Calculations on CuRh2B (Cmcm) with DFT-r2SCAN yield a Re(ε) at 633 nm of 5.0 and an imaginary permittivity ε″ at 633 nm of 23. Calculations on Pt2LaBaAs2 (P-3m1) with DFT-r2SCAN yield a Re(ε) at 633 nm of -0.14 and an imaginary permittivity ε″ at 633 nm of 8.9. Calculations on Heusler AlTaNi2 with DFT-r2SCAN yield a Re(ε) at 633 nm of 12 and an imaginary permittivity ε″ at 633 nm of 12. Calculations on AuPd4Nb5 (P4/mmm) with DFT-r2SCAN yield a Re(ε) at 633 nm of -15 and an imaginary permittivity ε″ at 633 nm of 21. With DFT-r2SCAN, we obtain for PdMgDy (P-62m) a Re(ε) at 633 nm of -8.3 and an imaginary permittivity ε″ at 633 nm of 15. With DFT-r2SCAN, we obtain for InTiHf3 (Cmcm) a Re(ε) at 633 nm of -3.0 and an imaginary permittivity ε″ at 633 nm of 22. With DFT-r2SCAN, we obtain for Sc4BiSb2Se (P2/m) a Re(ε) at 633 nm of 8.3 and an imaginary permittivity ε″ at 633 nm of 12. With DFT-r2SCAN, we obtain for SnIrCa4 (C2/c) a Re(ε) at 633 nm of 0.58 and an imaginary permittivity ε″ at 633 nm of 14. Calculations on W2Ta5Ti (I4/mmm) with DFT-r2SCAN yield a Re(ε) at 633 nm of -1.1 and an imaginary permittivity ε″ at 633 nm of 14. With DFT-r2SCAN, we obtain for In5PdSc (P4/mmm) a Re(ε) at 633 nm of -9.8 and an imaginary permittivity ε″ at 633 nm of 31. With DFT-r2SCAN, we obtain for Ba8Au3In2 (Cmmm) a Re(ε) at 633 nm of -1.6 and an imaginary permittivity ε″ at 633 nm of 5.8. Calculations on RhNiV2 (I4/mmm) with DFT-r2SCAN yield a Re(ε) at 633 nm of -7.4 and an imaginary permittivity ε″ at 633 nm of 40. With DFT-r2SCAN, we obtain for La3Ca2 (R-3m) a Re(ε) at 633 nm of -11 and an imaginary permittivity ε″ at 633 nm of 16. Calculations on Mo3CsSe3 (P6_3/m) with r2SCAN+rVV10 yield a Re(ε) at 633 nm of 14 and an imaginary permittivity ε″ at 633 nm of 2.3. With DFT-r2SCAN, we obtain for Zr3N2 (Immm) a Re(ε) at 633 nm of -1.3 and an imaginary permittivity ε″ at 633 nm of 25. Calculations on Al5CoMn (P4/mmm) with DFT-r2SCAN yield a Re(ε) at 633 nm of -0.60 and an imaginary permittivity ε″ at 633 nm of 21. With r2SCAN+rVV10, we obtain for Sn3As (Pmm2) a Re(ε) at 633 nm of -23 and an imaginary permittivity ε″ at 633 nm of 27. With DFT-r2SCAN, we obtain for Ir3PtGa4 (P4/mmm) a Re(ε) at 633 nm of -2.7 and an imaginary permittivity ε″ at 633 nm of 14. Calculations on PdMg3 (P6_3/mmc) with DFT-r2SCAN yield a Re(ε) at 633 nm of -10 and an imaginary permittivity ε″ at 633 nm of 9.6. Calculations on Zr2AuGa3 (Fmmm) with DFT-r2SCAN yield a Re(ε) at 633 nm of 6.7 and an imaginary permittivity ε″ at 633 nm of 20. With DFT-r2SCAN, we obtain for PtNbB (Cmcm) a Re(ε) at 633 nm of 7.4 and an imaginary permittivity ε″ at 633 nm of 23. Calculations on Sn6GaIn8 (R-3) with DFT-r2SCAN yield a Re(ε) at 633 nm of -37 and an imaginary permittivity ε″ at 633 nm of 30. With DFT-r2SCAN, we obtain for Ag3Sc (Pmmn) a Re(ε) at 633 nm of -4.8 and an imaginary permittivity ε″ at 633 nm of 15. With DFT-r2SCAN, we obtain for Sn3Rh7B2 (Cmmm) a Re(ε) at 633 nm of -3.1 and an imaginary permittivity ε″ at 633 nm of 27. Calculations on Y2ScRuGa3Ge2 (Amm2) with DFT-r2SCAN yield a Re(ε) at 633 nm of 11 and an imaginary permittivity ε″ at 633 nm of 19. Calculations on IrCo (I4_1/amd) with DFT-r2SCAN yield a Re(ε) at 633 nm of -1.3 and an imaginary permittivity ε″ at 633 nm of 36. With DFT-r2SCAN, we obtain for Ga4PtRh3 (I4/mmm) a Re(ε) at 633 nm of 2.2 and an imaginary permittivity ε″ at 633 nm of 13. Calculations on Ga2Ni6Nd3 (Im-3m) with DFT-r2SCAN yield a Re(ε) at 633 nm of -15 and an imaginary permittivity ε″ at 633 nm of 26. Calculations on Au3CuSr2Ge4 (P-4m2) with DFT-r2SCAN yield a Re(ε) at 633 nm of -6.4 and an imaginary permittivity ε″ at 633 nm of 9.4. With DFT-r2SCAN, we obtain for Pt2ZnAl2 (P-3m1) a Re(ε) at 633 nm of -1.5 and an imaginary permittivity ε″ at 633 nm of 10. With DFT-r2SCAN, we obtain for Ga3Pd5Ba (Cmcm) a Re(ε) at 633 nm of -6.3 and an imaginary permittivity ε″ at 633 nm of 16. Calculations on Be5Sc (P6/mmm) with DFT-r2SCAN yield a Re(ε) at 633 nm of 1.3 and an imaginary permittivity ε″ at 633 nm of 15.